Computed values

| Compound | Symmetry | Theory | Result |
|---|---|---|---|
| VGaSe₃ | #62 | DFT (r2SCAN) | mean Bader charge (Ga) 1.06 e; mean Bader charge (V) 1.42 e; mean Bader charge (Se) -0.83 e |
| La5Mg | P-62m | DFT (r2SCAN) | mean Bader charge (La) 0.08 e; mean Bader charge (Mg) -0.38 e |
| CuCaP₄O₁₂ | #15 | r2SCAN+U | mean Bader charge (Ca) 1.69 e; mean Bader charge (Cu) 1.41 e; mean Bader charge (P) 3.88 e; mean Bader charge (O) -1.55 e |
| MnFrP | #129 | r2SCAN+rVV10 | mean Bader charge (Fr) 0.66 e; mean Bader charge (Mn) 0.87 e; mean Bader charge (P) -1.53 e |
| Ba4CuAu | P21/c | DFT (r2SCAN) | mean Bader charge (Ba) 0.88 e; mean Bader charge (Cu) -1.66 e; mean Bader charge (Au) -1.85 e |
| Re₂HgO₈ | #147 | r2SCAN+rVV10 | mean Bader charge (Hg) 1.33 e; mean Bader charge (Re) 2.94 e; mean Bader charge (O) -0.90 e |
| Ti4RuBi2 | I4/mcm | DFT (r2SCAN) | mean Bader charge (Ti) 1.16 e; mean Bader charge (Ru) -2.12 e; mean Bader charge (Bi) -1.26 e |
| Nb₂Ta₄Hf | #40 | DFT (r2SCAN) | mean Bader charge (Hf) 0.84 e; mean Bader charge (Ta) -0.31 e; mean Bader charge (Nb) 0.21 e |
| MnCoP | Pnma | DFT (r2SCAN) | mean Bader charge (Mn) 0.86 e; mean Bader charge (Co) -0.02 e; mean Bader charge (P) -0.83 e |
| Bi₂AuPd₄ | #12 | DFT (r2SCAN) | mean Bader charge (Pd) -0.21 e; mean Bader charge (Au) -0.35 e; mean Bader charge (Bi) 0.60 e |
| Pt₂Rh₆W | #12 | DFT (r2SCAN) | mean Bader charge (W) 1.26 e; mean Bader charge (Rh) -0.05 e; mean Bader charge (Pt) -0.49 e |
| MgScLaGe₂ | #119 | DFT (r2SCAN) | mean Bader charge (La) 1.42 e; mean Bader charge (Sc) 1.37 e; mean Bader charge (Mg) 1.47 e; mean Bader charge (Ge) -2.13 e |
| Pt₆Sr₂SbAs | #59 | DFT (r2SCAN) | mean Bader charge (Sr) 1.48 e; mean Bader charge (Pt) -0.61 e; mean Bader charge (Sb) 0.55 e; mean Bader charge (As) 0.14 e |
| Co13Ni16 | I-43m | DFT (r2SCAN) | mean Bader charge (Co) 0.08 e; mean Bader charge (Ni) -0.07 e |
| NiGa4Al | I4/mcm | DFT (r2SCAN) | mean Bader charge (Ni) -1.20 e; mean Bader charge (Ga) -0.07 e; mean Bader charge (Al) 1.48 e |
| C14H12CuN4O4 | C2/c | r2SCAN+rVV10 | mean Bader charge (Cu) 1.17 e; mean Bader charge (C) 0.50 e; mean Bader charge (O) -1.24 e; mean Bader charge (N) -1.33 e; mean Bader charge (H) 0.18 e |
| Mn₄La₃BaO₁₀ | #9 | r2SCAN+U | mean Bader charge (Ba) 1.54 e; mean Bader charge (La) 2.11 e; mean Bader charge (Mn) 1.52 e; mean Bader charge (O) -1.39 e |
| Hf₃Ba₂O₈ | #12 | DFT (r2SCAN) | mean Bader charge (Ba) 1.62 e; mean Bader charge (Hf) 2.66 e; mean Bader charge (O) -1.40 e |
| Al₂Zn₅Au₁₂ | #12 | DFT (r2SCAN) | mean Bader charge (Au) -0.60 e; mean Bader charge (Zn) 0.65 e; mean Bader charge (Al) 2.01 e |
| Y8Ge3SbTe4 | R-3m | r2SCAN+rVV10 | mean Bader charge (Y) 1.73 e; mean Bader charge (Ge) -2.12 e; mean Bader charge (Sb) -1.81 e; mean Bader charge (Te) -1.42 e |
| CuBa₂As₃ | #69 | r2SCAN+rVV10 | mean Bader charge (Ba) 1.32 e; mean Bader charge (Cu) -0.10 e; mean Bader charge (As) -0.85 e |
| HfRb₂CsBr₈ | #10 | r2SCAN+rVV10 | mean Bader charge (Cs) 0.88 e; mean Bader charge (Rb) 0.84 e; mean Bader charge (Hf) 2.32 e; mean Bader charge (Br) -0.61 e |
| InMnYSe₃ | #11 | r2SCAN+rVV10 | mean Bader charge (Y) 1.94 e; mean Bader charge (Mn) 1.02 e; mean Bader charge (In) 0.65 e; mean Bader charge (Se) -1.20 e |
| Cu₄ZrY₅ | #123 | DFT (r2SCAN) | mean Bader charge (Y) 1.40 e; mean Bader charge (Zr) -0.90 e; mean Bader charge (Cu) -1.52 e |
| Ga₃Au₂Ca₂ | #12 | DFT (r2SCAN) | mean Bader charge (Ca) 1.39 e; mean Bader charge (Au) -1.27 e; mean Bader charge (Ga) -0.08 e |
| Rb2ScInO4 | P-3m1 | DFT (r2SCAN) | mean Bader charge (Rb) 0.81 e; mean Bader charge (Sc) 2.08 e; mean Bader charge (In) 1.88 e; mean Bader charge (O) -1.39 e |
| Ni₅Fe₂V | #42 | DFT (r2SCAN) | mean Bader charge (V) 1.06 e; mean Bader charge (Fe) 0.32 e; mean Bader charge (Ni) -0.34 e |
| K₃S₃O₁₁H | #14 | DFT (r2SCAN) | mean Bader charge (K) 0.91 e; mean Bader charge (H) 0.68 e; mean Bader charge (S) 3.99 e; mean Bader charge (O) -1.40 e |
| AlPtMgBa | #160 | DFT (r2SCAN) | mean Bader charge (Ba) 1.16 e; mean Bader charge (Mg) 1.23 e; mean Bader charge (Pt) -3.53 e; mean Bader charge (Al) 1.13 e |
| VMg₃₀CaO₃₂ | #123 | r2SCAN+U | mean Bader charge (Ca) 1.47 e; mean Bader charge (Mg) 1.74 e; mean Bader charge (V) 1.44 e; mean Bader charge (O) -1.73 e |
| CaZnOS | Pnma | DFT (r2SCAN) | mean Bader charge (Ca) 1.55 e; mean Bader charge (Zn) 1.11 e; mean Bader charge (O) -1.37 e; mean Bader charge (S) -1.30 e |
| ZnAuNi | #107 | DFT (r2SCAN) | mean Bader charge (Ni) 0.01 e; mean Bader charge (Au) -0.40 e; mean Bader charge (Zn) 0.39 e |